We ran r2SCAN on FeMn2V2 (P4/nmm) and found that its cell volume per atom is 13.5 Å³ per atom. When BeNi2Mg (P4/mmm) is calculated with r2SCAN, the cell volume per atom is 11.1 Å³ per atom. When NbFeCu2S4 (P-42m) is calculated with PBE, the magnetic moment is 0.00 μB/atom. When Mo2ScRbO8 (P-3m1) is calculated with HSE06, the theoretical bandgap is 5.20 eV. We ran r2SCAN+rVV10 on NbK2I4F2 (I4/mmm) and found that its ΔEf is -1.83 eV/atom. When GdTe (Pm-3m) is calculated with PBE, the cell volume per atom is 27.9 Å³ per atom. When Lu3O4I (R-3m) is calculated with PBE, the magnetic moment is 0.00 μB/atom. We ran r2SCAN+U on Y2MnO4(AsO4) (I-4m2) and found that its largest site-resolved magnetic moment is 1.53 μ_B, its magnetic polarization J is 0.00 T and its ferromagnetic stabilization energy relative to the lowest competing magnetic order is -1 meV per magnetic atom. When V2LiO5 (P1) is calculated with r2SCAN+U, the crystallographic density Dx is 3.40 g/cc and the energy relative to the most stable decomposition products is 15 meV/atom. We ran r2SCAN on Pb4NiCs (I4/mcm) and found that its crystallographic density Dx is 8.35 g/cc, its energy relative to the most stable decomposition products is 89 meV/atom, its cohesion energy is 2.86 eV/atom and its electronic DOS g(EF) is 0.80 per eV per atom. When MAX-phase GaMo2C is calculated with PBE, the cell volume per atom is 13.4 Å³ per atom. We ran r2SCAN on Zn2Ir4CaGe2 (I4/mmm) (remark: metallic, and in good metals electrons carry most of the heat) and found that its Debye velocity vD is 2.82 km s⁻¹, its maximum speed of sound in any direction is 4.74 km s⁻¹, its minimum acoustic velocity v_min over all propagation directions is 2.31 km s⁻¹, its polycrystalline specific acoustic impedance ρv_L is 58.5 MRayl and its Cahill's glass limit of the phonon thermal conductivity at 300 K is 0.78 W/(m K).